First-principles data

DFT-r2SCAN run on CdZn3Se2Te2 (space group Amm2), Te-site Bi (next to 2 Cd and 2 Zn), 1 of 8 replaced finished: substitution energy = 2.06 eV
DFT-PBEsol run on Mn2IrCo2NiGa2 (space group P-4m2), Cu substituting for Co (site 1 of 2), 1 in 8 finished: density of states within about 0.4 eV of the Fermi level = 0.530 states/eV per atom, spin polarisation near the Fermi level = 31.43 %, net spin moment of the cell = 34.05 μB, largest spin moment on one atom = 3.120 μB
DFT-PBEsol run on HgSbAs (space group R3m), (11-20)-oriented surface, 5.8-Å-thick slab finished: surface energy = 0.37 J/m²
PBEsol+DMFT run on Ni2AlO4 (space group I41/amd), neutral missing Al atom, supercell of 28 atoms finished: largest lasting moment of a d shell in the paramagnet = 1.297 μB, largest instantaneous moment of a d shell = 1.561 μB